First-principles data

Crystal; Case; Method; Remark; Result
non-crystalline InGaZnO4 formed by cooling at 270 kelvin per picosecond; "O atom (bonded to 1 Ga and 3 Zn; 2.65 Å from the defect) at an O vacancy (charge +2; the missing O was bonded to 1 In, 1 Ga and 2 Zn; nearest metals In at 2.4 Å, Zn at 2.4 Å, Ga at 2.6 Å, Zn at 3.0 Å and Zn at 3.2 Å)"; r²SCAN; "not checked against measurements; a learned potential made the glass; without the cell's charged background, about 0.2 eV higher per unit of positive charge; with the core hole its sign may differ"; "initial-state O 1s binding-energy shift (relative to its element's mean in the defect-free film) 0.36 eV; initial-state O 1s binding-energy shift (relative to the same atom without the defect) 0.26 eV"
monoclinic HfO2; Sn dopant on a Hf site complexed with a missing O atom (SnHf–VO), on the O site with 3 Hf neighbours at a mean 2.08 Å, net spin 0 μB at charge +2 and 1 μB at charge +1, in a metastable form at charge +1; DD-r²SCAN; "one charge is never the lowest (negative U); the host also self-traps holes; such values missed their lab check"; emission width at 0 K (hole capture at charge +1) 0.56 eV
CoCp2 adsorbed on Si(100)-(2×1), with one H on each dimer atom; coverage 0.85 per nm², intact; r²SCAN+rVV10; the gap nearly closes, so it's sensitive to the cell and method; "shortest nonbonded distance from adsorbate Co to surface H 3.30 Å; largest change in Co-C bond length on adsorption -0.046 Å; largest change in C-C bond length on adsorption -0.024 Å"
complexation equilibrium [VO(H2O)5]²⁺ + F⁻ ⇌ [VOF(H2O)4]⁺ + H2O in water; -; PBE0-D3(BJ)/SMD//B3LYP-D4 with no outer waters; "the same calculation in ωB97M-V/SMD missed its lab check; the method's mean absolute error on like measurements is 8.8 log units"; log10 of the binding constant at 25 °C 22.3